formula	system	functional	density of states within about 0.4 eV of the Fermi level [states/eV per atom]
orthorhombic molybdenum hemicarbide	substitutional Si on the C site, with 25% silicon	r2SCAN	0.602